aqueous C2H4O2S (singlet, protonated at carboxyl O and thiol S; ligand, in any protonation state: thioglycolate) was studied in ωB97M-V/SMD//B3LYP-D4 with no outer waters, where its most negative donor atom charge (IAO) equals -0.59 e and its most positive H atomic charge (IAO) equals 0.431 e.

aqueous C6H22N4⁴⁺ (singlet, protonated at amine N ×4; ligand, in any protonation state: triethylenetetramine) was studied in ωB97M-V/SMD//B3LYP-D4 with no outer waters, where its most negative donor atom charge (IAO) equals -0.46 e and its most positive H atomic charge (IAO) equals 0.400 e.